Simulation summary

Q: What does r2SCAN+D3(BJ) give for InGeS3 (C2/m)?
A: The volume is 22.6 Å³/atom.

Q: What does hybrid DFT (HSE06) give for the (001) face of orthorhombic BaZnSe₂ (Pnma) (7.6 Å thick film)?
A: The electron affinity is 2.76 eV.